Ca2La2Zn (Cmcm) | BLYP | density of states N(E) averaged over approximately E_F ± 0.4 eV: 1.254 states/eV per atom